[r2SCAN+rVV10//rev-vdW-DF2] dissociation of adsorbed Si₃H₈ into adsorbed SiH₃SiH₂ and SiH₃ on the Si-terminated C54 TiSi₂(111) surface (remark: not checked against measurements): energy of reaction with all species adsorbed separately = -0.32 eV
[DFT (r2SCAN)] non-crystalline In–Ga–Zn oxide with [In]:[Ga]:[Zn] = 1:1:4, O atom (bonded to 1 In and 3 Zn; 3.02 Å from the defect) at an O vacancy (charge 0; the missing O was bonded to 2 In and 2 Zn; nearest metals In at 1.8 Å, In at 2.2 Å, Zn at 2.4 Å, Zn at 3.0 Å and Zn at 3.4 Å) (remark: not checked against measurements; a learned potential made the glass; it may ionize in a larger cell; with the core hole its sign may differ): initial-state ΔBE(O 1s) vs. the O mean in the defect-free film = -0.04 eV, initial-state chemical shift of the O 1s XPS binding energy from the same atom's defect-free value = 0.16 eV
[HSE06-D3//r2SCAN+rVV10] RuCp2 adsorbed on hydroxylated bixbyite Y2O3(111), with 3.1 bridging OH per nm², coverage 0.52 × 10¹⁴ cm⁻², molecular state (remark: not checked against measurements): adsorption energy (negative if bound) = -1.14 eV
[ωB97M-V/SMD//B3LYP-D4] aqueous reaction Si(OCH₃)₂(CH₂CH₂CH₃)-OCH₃ + H₃O⁺ (acid hydrolysis of the Si-O bond), 3 additional explicit water molecules, 1 M etchant, associative mechanism (remark: this method missed its lab check; probably too high, as the hydronium must stay beside the bond): electronic energy of the pre-reaction complex with respect to the separated reactants = -49.6 kJ/mol, electronic energy of the first transition state (Si-O bond formation) relative to the separated reactants = 8.7 kJ/mol, Eel(adduct intermediate) − Eel(separated reactants) = 0.2 kJ/mol, electronic energy of the second transition state (Si–O bond breaking with hydrogen transfer) with respect to the isolated reactants = 0.8 kJ/mol, electronic energy of the exit-channel complex relative to the separated-reactant asymptote = -47.6 kJ/mol
[DFT (r2SCAN)] amorphous-phase InGaZnO₄, O atom (bonded to 1 In and 2 Ga; 3.26 Å from the defect) at interstitial H (charge +1; as a hydroxyl; nearest metals In at 2.6 Å, Ga at 2.7 Å, Zn at 2.7 Å, Zn at 2.8 Å and Ga at 3.0 Å) (remark: such values missed their lab check; a learned potential made the glass): C_Q (e²qQ/h) of ¹⁷O = 4.97 MHz, ηQ = 0.28
[DFT (r2SCAN)] interstitial H at the asymmetric 52.2° grain boundary (3 -4 0)/(2 -11 10) (Σ75) in bcc Mo, site ranked 66 of 210 from the most stable by a learned potential, 0.67 solute atoms per nm² (remark: not checked against measurements): segregation energy, E_seg = E(segregated) − E(most stable site in bulk Mo) = -0.42 eV
[HSE06 on r2SCAN geometries] non-crystalline In-Ga oxide of metal composition In:Ga = 3:1, O atom (bonded to 1 In and 2 Ga; to 2 In and 2 Ga without the defect; 2.77 Å from the defect) at an O vacancy holding two H (charge +2; as one H on metal and a hydroxyl; the missing O was bonded to 1 In and 2 Ga; nearest metals In at 1.8 Å, Ga at 1.8 Å, Ga at 2.7 Å, Ga at 2.9 Å and Ga at 3.5 Å) (remark: such values missed their lab check; a learned potential made the glass; the sign means little, as η is near 1): C_Q (e²qQ/h) of ¹⁷O = 5.27 MHz
[HISS] interstitial H in amorphous In-Zn oxide (In:Zn = 5:1), mean over samples (remark: a learned potential made the glass; not checked against measurements; some of its traps are shallow in r2SCAN, and may ionise in a larger cell): energy of the conduction band minimum relative to the (+1/-1) transition level, between each charge state's most favourable site = -0.62 eV
[rev-vdW-DF2] Ni(acac)2 adsorbed on Al/Ni-terminated NiAl(110) precovered with 1.2 acac per nm², 1.64 nm² cell, acac: acetylacetonate: q_ads (Bader) = -0.93 e, ΔΦ (after minus before adsorption) = -0.32 eV, highest harmonic vibrational frequency of the adsorbate = 3093 1/cm
[transition-state theory on RPBE//r2SCAN+rVV10] α-cristobalite SiO2(101) with 4.9 single silanols per nm², etch step (*O)3Si(OCH3) + HF(g) → (*O)3SiF + CH3OH(g) (HF replacing OCH3), 1.63 nm² cell (remark: r2SCAN+rVV10 missed its lab check on barriers): log10 reaction rate (s⁻¹ per free site, from gas, 1 Torr, 250 °C) = -7.8, log10 reaction rate (s⁻¹ per free site, from gas, 1 Torr, 600 °C) = -3.8, decadic logarithm of the barrier-crossing rate constant in s⁻¹ from the adsorbed state at 25 °C = -11.1, decadic logarithm of the barrier-crossing rate constant in s⁻¹ from the adsorbed state at 250 °C = -1.1, decadic logarithm of the barrier-crossing rate constant in s⁻¹ from the adsorbed state at 600 °C = 4.3
[DFT (r2SCAN)] near-interfacial H_i defect in an a-HfO₂/a-SiO₂ stack, within amorphous SiO₂, 2.5 Å off interface 2, attached to 1 O in charge state q = +1, to 1 Si in charge state q = -1, electron chemical potential at the VBM of a-HfO₂, H₂ molecules as reference (remark: one site in one model; includes a wider rearrangement of the stack; not checked against measurements): ΔHf (q = +1) = -2.50 eV
[DFT (r2SCAN)] F at the Σ5 (210)[001] symmetric tilt grain boundary in fcc Rh, 1.24 solute atoms per nm² (remark: this method missed its lab check): lowest segregation energy E_seg,min with respect to the most stable solute site in bulk Rh (negative if bound) = -1.38 eV
[RPBE on r2SCAN geometries] CuAl2 (I4/mcm), Mn migration by the vacancy mechanism, on Al's site, paired with a vacancy of Al (remark: not checked against measurements): solute–vacancy binding enthalpy at 0 K (positive when the pair is bound) = 0.31 eV
[r2SCAN+rVV10] pristine Ru(0001), reaction HfCp(NMe2)3 → Hf(C5H5)(NMe2)2* + NMe2* (HfCp(NMe2)3 = (cyclopentadienyl)tris(dimethylamido)hafnium) at a full inhibitor layer of trimethylamine (bound by NMe3 → C3H8N* + ½ H2; 3.2 per nm²), less one molecule per cell,, 1.57 nm² supercell (remark: an unconfirmed saddle; the inhibitors move aside, over an unknown barrier): reacting Hf–N bond distance at the saddle point = 2.77 angstrom, reacting N–Ru bond distance at the saddle point = 2.21 angstrom
[hybrid DFT (HSE06)] oxygen vacancy with incorporated sulfur near the interface between amorphous HfO₂ and the amorphous In₂O₃ beneath it, 2.0 Å into the a-HfO₂ from interface 1 (remark: one site in one model; a metastable level; includes a wider rearrangement of the stack; this method missed its lab check): ε(+3/+2) − E_VBM, a-In₂O₃ = 0.97 eV
[PBE0-D3(BJ) on r2SCAN+rVV10 geometries] Si-rich a-SiN:H with 13 at.% H (Si₅₂N₅₆H₁₆ model), reaction Si-N + NH3 → Si-NH2 + H-N of one molecule with one Si-N bond, single typical site: bond length 1.75 Å, Si under attack with 4 N neighbors, departing N with 3 Si neighbors and angles to the bond of 118° and 127° (remark: the glass is a bond-switching model): calculated HOMO–LUMO gap at Γ of the initial molecule-free cell = 4.08 eV, calculated Γ-point band gap of the supercell in the pre-reaction complex = 4.08 eV
[LAK on r2SCAN geometries] SiGe (F-43m) with In on 1.56% of the Si sites (3.7×10²⁰ cm⁻³), ordered alloy, periodic array of neutral dopants, at the undoped r2SCAN lattice, no spin-orbit coupling (remark: not checked against measurements): height of the valence-band maximum (VBM) above the Fermi energy = 0.172 eV, distance of the Fermi level below the bottom of the conduction band = 1.177 eV
[PBE0-D3(BJ)//ωB97X-D3(BJ)] gaseous SnCl3(NEtMe), name: trichloro(ethylmethylamido)tin (remark: not checked against measurements; the ion is at best metastable): adiabatic ionization potential = 8.04 eV
[PBEsol on r2SCAN geometries] cubic CoSi₂ (#225), solute Mo atoms, Δμi ≤ 0 and vacancy E_f ≥ 0 as the only bounds on the rich limits, no limits from other compounds (remark: not checked against measurements): equilibrium Ea for interstitial diffusion from the ground-state site, Co-rich = 2.96 eV, equilibrium Ea for interstitial diffusion from the ground-state site, Si-rich = 2.83 eV
[B2GP-PLYP-D3(BJ)//ωB97X-D3(BJ)] PO₂I → POI + O (gas phase) (remark: not checked against measurements): BDE(0 K) = 4.97 eV
[ωB97X-D3(BJ)] gaseous Hf(NHMe)(OMe)3⁺, doublet, cation of: trimethoxo(methylamido)hafnium: Hf Hirshfeld charge = 0.95 e, Hirshfeld charge on the methylamido ligand = 0.42 e, Hirshfeld charge on each methoxy ligand = -0.12 e, Hirshfeld spin population on the Hf atom = 0.02, Hirshfeld spin population on the methylamido ligand = 0.94, ρ_spin(Hirshfeld) per OMe ligand = 0
[DFT (r2SCAN)] yttrium–cerium co-doped tetragonal HfO₂ (P42/nmc), on 12.5% and 6.25% of cation sites respectively, with 3.12% of O sites vacant as compensation, unstressed, disorder represented by a single Hf₂₆Y₄Ce₂O₆₂ quasirandom cell (remark: the same calculation in r2SCAN+rVV10 missed its lab check; the tetragonal cell is distorted, and is tetragonal only on average; linear only in small fields; functionals disagree widely): average low-frequency dielectric constant at constant strain = 26.4, smallest principal static relative permittivity, strain-clamped = 22.2, intermediate principal component of the static permittivity tensor (clamped) = 27.0, highest principal static relative permittivity at constant strain = 30.1
[optB88-vdW//rev-vdW-DF2] the reaction H2* + Cl* → HCl* + H* on Si-terminated PtSi(011) (axes b < a < c) (remark: not checked against measurements): energy of reaction with all species adsorbed separately = 0.74 eV
[DFT (r2SCAN)] non-crystalline In–Ga–Zn oxide with [In]:[Ga]:[Zn] = 10:1:1, O atom (bonded to 3 In and 1 Zn; 3.58 Å from the defect) at interstitial H (charge +1; as a hydroxyl; nearest metals In at 2.5 Å, In at 2.6 Å, In at 2.7 Å, In at 2.9 Å and In at 3.1 Å) (remark: not checked against measurements; a learned potential made the glass; includes a lasting rearrangement of the glass; without the cell's charged background, about 0.2 eV higher per unit of positive charge; with the core hole its sign may differ): initial-state ΔBE(O 1s) vs. the O mean in the defect-free film = 0.32 eV, initial-state chemical shift of the O 1s XPS binding energy from the same atom's defect-free value = 0.34 eV
[rev-vdW-DF2//r2SCAN+rVV10] clean TiN (100) facet, reaction [CH3S]* + MoCl5 → Cl* + [CH3S]MoCl4* at a full inhibitor layer of methanethiol (bound by MeSH → CH3S* + ½ H2; 6.2 per nm²), less one molecule per cell,, 1.78 nm² supercell (remark: not checked against measurements; in the adsorbed product the ligand only bridges to the surface): ΔE, separated reactants → adsorbed products = -1.79 eV
[HSE06//r2SCAN+rVV10] β-Si₃N₄(0001) with 6.0 NH₂ and 6.0 NH per nm², after Cl-for-NH₂ exchange at 2.0 per nm², 1.50 nm² surface cell: VBM of the upper half of the slab vs. vacuum = -5.76 eV, CBM of the slab's upper half vs. vacuum = -0.72 eV
[hybrid DFT (HSE06)] Zn2SnO4 (P4122), Au on Zn's site, on the 4c site with 4 O neighbours at a mean 1.99 Å (remark: the carriers may be the host's own; a charge may not be stable; a further charge may be stable): highest stable charge q = 3 e
[r2SCAN+rVV10] clean (110)-oriented RuAl surface, F atom (bonded to 2 Al of the surface) of reacted SF6 (split into F3S (on Ru), 2 × F (on Al and Ru) and F (on Al)), coverage = 1.00/nm2 (remark: other products may be lower): d_min(F_ads–Al_surf) = 1.89 angstrom, length of the longest bond from fluorine to surface aluminum = 1.96 angstrom, vertical offset Δz from the highest non-H atom of the pre-adsorption surface = 1.4 angstrom
[DFT (r2SCAN)] amorphous In-Ga-Zn oxide (In:Ga:Zn = 5:1:3), O atom (neighbours Ga at 1.90 Å (which has 4 O), Zn at 1.99 Å (4 O), Zn at 2.14 Å (3 O), In at 2.19 Å (5 O); 3.0 Å from the defect) at an O vacancy (charge +1; the missing O was bonded to 2 In and 2 Zn; nearest metals Zn at 2.0 Å, Zn at 2.0 Å, In at 2.5 Å, In at 2.7 Å and Zn at 2.8 Å) (remark: not checked against measurements; a learned potential made the glass; it may ionize in a larger cell; this form is never the stable one in HSE06): ¹⁷O a_iso = -77.3 MHz, principal ¹⁷O hyperfine coupling constant of smallest magnitude = -70.1 MHz, ¹⁷O hyperfine coupling Ayy (intermediate-magnitude principal value) = -70.3 MHz, ¹⁷O hyperfine coupling Azz (largest-magnitude principal value) = -91.7 MHz
[PBEsol + transition-state theory with r2SCAN vibrations] cubic CoSi (#198), 0.2 at% Si above stoichiometry (remark: the same calculation in r2SCAN missed its lab check on diffusion in compounds; the vibrations' electronic state is unsure; a lower path may exist): log10 of the mass-transport (non-tracer) diffusion coefficient of Si in cm²/s at 100 °C = -55.5, log10 of the mass-transport (non-tracer) diffusion coefficient of Si in cm²/s at 300 °C = -35.3, log10 of the mass-transport (non-tracer) diffusion coefficient of Si in cm²/s at 400 °C = -29.7
[HSE06 on r2SCAN geometries] non-crystalline In-Ga oxide of metal composition In:Ga = 2:1, Ga atom (bonded to 5 O; 2.06 Å from the defect) at an O vacancy holding one H (charge +1; as H on metal; the missing O was bonded to 1 In and 2 Ga; nearest metals Ga at 2.1 Å, Ga at 2.5 Å, In at 3.1 Å, Ga at 3.2 Å and Ga at 3.6 Å) (remark: such values missed their lab check; a learned potential made the glass; the sign means little, as η is near 1): ⁷¹Ga quadrupole coupling C_Q (eQV_zz/h) = -10.1 MHz
[r2SCAN+rVV10] P42/nmc tetragonal Hf₀.₅Zr₀.₅O₂ containing 18.8% titanium on the metal sites, unstressed, disorder represented by a single Hf₁₃Zr₁₃Ti₆O₆₄ quasirandom cell (remark: the tetragonal cell is distorted, and is tetragonal only on average): effective coordination number around O = 3.0, average bond length lav of O = 2.079 angstrom